Computed values

At the r2SCAN+rVV10 shifted to the HSE06 gap level, BaMgMnTe3 in #63 shows a refractive index at long wavelengths of 2.67, an electronic permittivity of 7.12, a refractive index at 589 nm of 2.97, a birefringence at long wavelengths of 0.078, a birefringence at 589 nm of 0.140 and an onset of direct absorption at 1 per μm of 2.45 eV.
At the r2SCAN+U level, CeFe2GeO6 in #12 shows a largest spin moment within a sphere of 3.29 μB.
At the r2SCAN+U level, MgMn2V2O8 in #38 shows a hole mass (along c) of 11 m_e, a hole mass (along b) of 14 m_e and a hole mass (along a) of 23 m_e.
At the DFT (r2SCAN) level, Hf2TaAu in #123 shows an electrons per atom (filled shells, Hf 5d) of 3.1, a band centre from the Fermi level (filled shells, Hf 5d) of -2.09 eV, an electrons per atom (filled shells, Ta 5d) of 4.1, a band centre from the Fermi level (filled shells, Ta 5d) of -1.65 eV, an electrons per atom (filled shells, Au 5d) of 9.5 and a band centre from the Fermi level (filled shells, Au 5d) of -5.47 eV.
According to DFT (r2SCAN), Au4Zn3 in #166 has a reflectance (450 nm) of 71 %, a reflectance (550 nm) of 78 %, a reflectance (633 nm) of 88 % and a reflectance (650 nm) of 89 %.
At the DFT (r2SCAN) level, Rb3Tl3PbO8 in #166 shows an electron mass (in the ab plane) of 0.32 m_e and an electron mass (along c) of 0.46 m_e.
At the DFT (r2SCAN) level, Fe5Al3 in #229 shows a volume of 12.5 Å³ per atom.
According to DFT (r2SCAN), Y3Ag2Zn7 in #166 has a volume of 18.4 Å³ per atom.